Calculated properties

Task: estimate the r²SCAN result for PtSiSb in P21/c.
Answer: mean phonon frequency (Pt) 131 cm-1, mean phonon frequency (Si) 321 cm-1 and mean phonon frequency (Sb) 148 cm-1

Task: estimate the r²SCAN result for AlVO4 in #82.
Answer: mean phonon frequency (Al) 473 cm-1, mean phonon frequency (V) 442 cm-1 and mean phonon frequency (O) 444 cm-1

Q: What does r²SCAN+rVV10 give for GeSe in #166?
A: The mean phonon frequency is 139 cm-1, the Debye temperature of the mean phonon frequency is 266 K, the widest phonon gap is 12 cm-1, the zero point energy is 25.8 meV/atom and the isochoric specific heat at 298 K is 0.315 J/(g K).

Q: What does r²SCAN+U give for CaMnSnO4 in #74?
A: The mean phonon frequency (Ca) is 239 cm-1, the mean phonon frequency (Mn) is 184 cm-1, the mean phonon frequency (Sn) is 204 cm-1 and the mean phonon frequency (O) is 410 cm-1.